First-principles data

Cd3Zn2Te5 (R3m), -1.5% [11-20] uniaxial strain by HSE06 → V/N 32.6 Å³/atom
Zr2ZnIn (Pmmm) by PBEsol → electron-phonon resistivity at 300 K 23.7 micro-ohm cm